First-principles data

## SrV11As8O35 (P4)
r2SCAN+U results
shear modulus: 24 GPa
Young's modulus: 57 GPa

## Li2AlB4 (R-3m)
r2SCAN results
magnetic moment: 0.0 μB per atom

## Dy5Lu3Ir2Ga2 (F-43m)
r2SCAN results
shear modulus: 33 GPa
Young's modulus: 86 GPa

## Ga12O17 (P6_3/mmc)
HSE06 results
computed least direct gap: 4.29 eV
computed band gap with spin-orbit coupling: 3.92 eV

## ScHfO3(OH) (P21/c)
r2SCAN results
magnetic moment: 0.0 μB per atom

## Pt4CuAl (P2_1/m)
r2SCAN results
surface energy of the lowest termination of the easiest face: 1.23 J/m²
work function of the lowest termination of the easiest face: 5.52 eV

## Rb2NaLiCa4I12 (P21/c)
r2SCAN+rVV10 results
volume: 40 Å³ per atom

## Hf4Ru5Si (P4/mmm), element: Si
r2SCAN results
surface energy of the lowest termination of the easiest face: 2.13 J/m²
work function of the lowest termination of the easiest face: 5.01 eV
share of Si in the easiest face as seen from above: 39 %

## GdMg3N3 (P6_3/mmc)
r2SCAN results
remark: the magnetic order is undecided
largest atomic moment: 6.91 μB
magnetisation: 0.87 T
lead of parallel spins over the best other order: 0.0 meV per magnetic atom

## Re6OsCN2 (P-6m2)
r2SCAN results
remark: with spin-orbit coupling
energy above competing phases: 47 meV/atom

## Ti8Ta4PtAu11C8 (R-3m)
r2SCAN results
bulk modulus: 187 GPa

## Ca3Pt4Ge13 (Pm-3n)
r2SCAN results
formation energy: -0.4 eV per atom